Computed values

Task: estimate the PBEsol on HSE06 geometries result for O on As's site next to Si on Ga's site in zinc-blende GaAs (F-43m) (charge +1, spin 1/2, about C1 symmetry, nucleus: As with 4 Ga at 2.44 to 2.45 Å, 2.45 Å from the atom with the most spin) (remark: this charge is never the stable one; the isotropic part lacks core polarization; in a test radical the isotropic part was over 25% off the all-electron value).
Answer: isotropic ⁷⁵As hyperfine coupling a 52.8 MHz and axial ⁷⁵As hyperfine coupling b (A∥ = a + 2b) 18.3 MHz